Computed values

| crystal | space group | system | theory | remark | result |
|---|---|---|---|---|---|
| C | Fd-3m | N on C's site next to a vacancy of C, charge 0, spin 1/2, about Cs symmetry | DD-PBE0 on HSE06 geometries | may be spin-contaminated | total spin-up minus spin-down population of the C atoms 0.98 electrons; total spin-up minus spin-down population of the N atoms 0.02 electrons |
| 4H-carborundum | P63mc | P_Si–Cl_C center, 4H polytype, q = +1, S = 1/2, C(h)–Si(h) pair, ≈Cs point group | DD-PBE0 on HSE06 geometries | - | total spin-up minus spin-down population of the C atoms 0.27 electrons; total spin-up minus spin-down population of the Cl atoms 0.02 electrons; total spin-up minus spin-down population of the P atoms 0.00 electrons; total spin-up minus spin-down population of the Si atoms 0.71 electrons |